We ran PBEsol on RbRhSe2 [R3m] and found that its elastic Debye temperature is 255.0 K.

When W6B3C [Amm2] is calculated with PBEsol, the elastic Debye temperature is 418.2 K.

We ran PBE0 on Ca₃AlGa₂Si₂TaO₁₄ [C2, #5] and found that its elastic Debye temperature is 447.8 K.

We ran PBEsol on YInSe₂ [R3̄m, #166] and found that its elastic Debye temperature is 236.0 K.

When Ag₅Pt [Pmmm, #47] is calculated with PBEsol, the elastic Debye temperature is 240.8 K.

We ran PBEsol on AlNbO4 [I41md] and found that its elastic Debye temperature is 717.4 K.

When In2Ga3AsP4 [R3m] is calculated with PBEsol, the elastic Debye temperature is 342.2 K.

We ran PBEsol on Rb₂PbSe₂O₈ [R3̄m, #166] and found that its elastic Debye temperature is 239.0 K.

We ran LDA on SrPdSb [P6̄m2, #187] and found that its elastic Debye temperature is 215.4 K.

When Pt3Pd6TlCd2 [C2/m] is calculated with MACE-MPA-0 (machine-learned potential), the elastic Debye temperature is 233.8 K.

When NaLi₂AuI₄ [I4̄2m, #121] is calculated with PBEsol, the elastic Debye temperature is 92.31 K.

When IrRh [R3̄m, #166] is calculated with r2SCAN, the elastic Debye temperature is 465.3 K.

We ran PBEsol on CsLaSeTe [R3m, #160] and found that its elastic Debye temperature is 175.9 K.

When Ti₂Pt₂GaSb [I4̄2d, #122] is calculated with PBEsol, the elastic Debye temperature is 304.4 K.

When Sc₄InN₅ [I4/m, #87] is calculated with PBEsol, the elastic Debye temperature is 757.2 K.

When Cs₃Au₂I [Immm, #71] is calculated with PBEsol, the elastic Debye temperature is 83.89 K.

When Ti₂PdN [R3m, #160] is calculated with PBEsol, the elastic Debye temperature is 458.8 K.

When Ti2MoAl [P4/mmm] is calculated with PBEsol, the elastic Debye temperature is 435.3 K.

When NaHg₂GaS₄ [I4̄2m, #121] is calculated with PBEsol, the elastic Debye temperature is 189.9 K.

When NbZrCN [Pmm2, #25] is calculated with PBEsol, the elastic Debye temperature is 668.1 K.

We ran PET-OMat-S (machine-learned potential) on In₃PAs₂ [Cmc2₁, #36] and found that its elastic Debye temperature is 250.0 K.

We ran PBEsol on Y₂BiSbTe₆ [Pm, #6] and found that its elastic Debye temperature is 172.4 K.

We ran PBEsol on SrZrNi₂ [P4/mmm, #123] and found that its elastic Debye temperature is 294.1 K.

We ran LDA on ZnIn₂Se₄ (zinc indium selenide) [P4̄2m, #111] and found that its elastic Debye temperature is 222.1 K.

We ran PBEsol on KIrS₂ [R3m, #160] and found that its elastic Debye temperature is 311.4 K.

When CaAg₂Te₂ [P3̄m1, #164] is calculated with r2SCAN, the elastic Debye temperature is 178.2 K.

We ran LDA on Ca₄AsSbO [I4mm, #107] and found that its elastic Debye temperature is 371.3 K.

When Mg₄ZnS₄Te [I4̄, #82] is calculated with PBEsol, the elastic Debye temperature is 291.0 K.

When KRb₂YI₆ [R3̄, #148] is calculated with PET-OMat-S (machine-learned potential), the elastic Debye temperature is 89.45 K.

We ran PET-MAD-S 1.6+D3(BJ) (machine-learned potential) on In₂GaAl₂As₅ [Imm2, #44] and found that its elastic Debye temperature is 297.6 K.

When Cs₂TeI₄ [I4/mmm, #139] is calculated with PBEsol, the elastic Debye temperature is 94.07 K.

We ran HSE06 on TaTi₃Au₂ [Amm2, #38] and found that its elastic Debye temperature is 265.8 K.